Calculated properties

[r2SCAN+rVV10] bare 4H-SiC(11-20), surface C atom (bonded to 3 Si, and to C of the adsorbate; 0.1 Å above the adsorbate-free surface's top heavy atom) beside intact adsorbed acetylacetone (enol), coverage = 0.93/nm2 (remark: at best metastable, as a reacted form is lower): shortest bond length C-Si = 1.84 Å, longest bond length C-Si = 2.00 Å, bond length C-C (to the adsorbate) = 1.61 Å